- the CsCl-type RuAl(110) / 7 atomic planes of N-terminated rock-salt TaN(111) / CsCl-type RuAl(110) junction, listed from the bottom up, matched at 8:12:8 surface cells, strained by up to 3%, each crystal's close-packed rows turned from the last one's by 7° then 7°: DFT (r2SCAN) (remark: an idealized interface; a layer is distorted or partly rebuilt) interlayer spacing (between the TaN and the upper RuAl) 2.80 Å, shortest N-Al distance (between the TaN and the upper RuAl) 3.12 Å, shortest N-Ru distance (between the TaN and the upper RuAl) 2.35 Å